Computed values

InVMnB2 (space group C2/m) / revTPSS (remark: doubtful: it includes the strain energy of another functional's geometry) / alloy formation enthalpy from the Cmmm parent compounds Mn2InB2 and V2InB2: 17.87 meV per atom
Ti2MoAl (space group Fm-3m) / PET-OMAD-S (machine-learned potential) / heat of formation: -0.3 eV/atom
Cd3TeSSe (space group Cm) / SevenNet-l3i5 (machine-learned potential) / volume per atom: 31 Å³ per atom
(11-20)-oriented Li5Cl3Br2 surface (space group R-3m), slab thickness = 5.4 Å / DFT (LDA) / EA: 2.1 eV
GaInS2 (space group R3m), atomically thin sheet, 2-layer-thick film / DFT-PBEsol (remark: doubtful) / ionization potential (IP): 6.3 eV
β-GaSe (space group P63/mmc), sheet, 1 layer / PBE+D3(BJ) / heat of formation: -0.5 eV/atom
TiZrN (space group Cmmm) / DFT-PBE / density of states within about 0.4 eV of the Fermi energy: 0.561 states/eV per atom
RuBiO3 (space group R3c) / AM05 (remark: doubtful) / density of states within about 0.4 eV of the Fermi energy: 0.620 states/eV per atom
Bi4Sb2Te3S6, atomically thin sheet / HSE06@PBE (remark: doubtful) / EA: 4.6 eV
LiMnAs (space group P4/nmm), (100) surface, 7.6 Å film / DFT-PBE (remark: not the ground state; doubtful: it includes the strain energy of another functional's geometry) / surface energy per unit area: 0.7 J/m2
Nb2PbBaO6 (space group P4/mmm), neutral O-site vacancy (site 2 of 2), 30-atom simulation cell / RPBE / density of states within about 0.4 eV of the Fermi energy: 0.320 states/eV per atom
Sn5SeTe4 (space group R-3m), (11-20) surface, 8.8 Å film / DFT-r2SCAN / ionization potential (IP): 4.5 eV
Al2GaIn2P5 (space group Cm), neutral In self-interstitial, 30-site supercell, all Δμ = 0 relative to the elemental phases / MACE-MPA-0 (machine-learned potential) / energy of formation: 2.7 eV
NiCaPI (space group R3m), atomically thin sheet, 3-layer-thick film / PBE+D3(BJ) / density of states within about 0.2 eV of the Fermi energy: 0.796 states/eV per atom / degree of spin polarisation around E_F: 8.28 % / highest spin magnetic moment among all atomic sites: 0.320 μ_B
InGaSc3AlN6 (space group Cm) / DFT-PBEsol (remark: doubtful: the cell and its end members may not have kept one structure) / alloy formation enthalpy from the Cm parent compounds InGaAl4N6 and InGaSc4N6: 63.26 meV per atom
(101)-oriented defect stannite zinc gallium sulfide surface, slab thickness = 4.7 Å / HSE06@PBE / calculated smallest direct gap: 3.345 eV